First-principles data

Crystal; Symmetry; Case; Theory; Remark; Result
Sc4BiSb3Te4; I4mm; -; PET-OMat-S (machine-learned potential); -; formation energy -0.8 eV/atom
monoclinic Sn2ZnMgSe3Te; Cm, no. 8; -; PBEsol; -; "transverse speed of sound in a polycrystal 1.656 km/s; elastic Debye temperature 183.8 K"
1T-HfTe2; P-3m1; at 0.5 GPa; rev-vdW-DF2; without LO-TO splitting; highest zone-center phonon 182 cm-1
monoclinic AsBi4P; Cm, no. 8; -; LDA; -; formation energy 0.1 eV/atom
tetragonal ZnRuZr2; P4/mmm, no. 123; -; HSE06; -; "density of states within about 0.2 eV of the Fermi level 0.252 states/eV per atom; shear modulus (Hill average) 72.02 GPa; Young's modulus (Hill average) 185.8 GPa; elastic constant C11 271.5 GPa; elastic constant C12 91.12 GPa; elastic constant C13 104.3 GPa"
trigonal zinc selenide (ZnSe); P3m1, no. 156; (0001) in-plane biaxial strain of +3%, no out-of-plane cell relaxation; PET-OMAD-S (machine-learned potential); -; "energy relative to the unstrained cell 17.47 meV/atom; mean in-plane stress, positive in tension 3.905 GPa"
orthorhombic Ge2N2O; Cmc2_1, no. 36; -; r2SCAN; without LO-TO splitting; highest zone-center phonon 913 cm-1
tetragonal lithium thioantimonate (Li3SbS4); I-42m, no. 121; -; HSE06; -; theoretical band gap 3.4 eV
HgIn2PbCl4; C2/m; -; PET-OMAD-S (machine-learned potential); -; volume 29 Å³/atom
tetragonal Sn3Si7; I-4m2, no. 119; -0.5% isotropic strain within the (001) plane; r2SCAN; -; lowest optical phonon at the zone centre (negative if imaginary) 37.22 cm⁻¹
hexagonal LiAgNaSb; P6_3mc, no. 186; -; HSE06; -; volume 22 Å³/atom
monoclinic Zr2Te3SeCl4; Cm, no. 8; -; r2SCAN; -; volume 30 Å³/atom
orthorhombic LuMgNO; Pmma, no. 51; -; r²SCAN+D4; -; static dielectric constant 49
Ti2Ni2Cu2InAl; P-4m2; -; PBEsol; -; "elastic constant C33 198.0 GPa; elastic constant C44 97.25 GPa; Poisson's ratio (Hill average) 0.327; longitudinal speed of sound in a polycrystal 5.682 km/s; transverse speed of sound in a polycrystal 2.880 km/s; elastic Debye temperature 404.1 K"
trigonal ZrHfSe3Te; P3m1, no. 156; -1% isotropic strain within the (0001) plane; r2SCAN; -; density of states within about 0.2 eV of the Fermi level 0.155 states/eV per atom
tetragonal InZrSi2; P4/mmm, no. 123; -; optB88-vdW; -; formation energy 0.0 eV/atom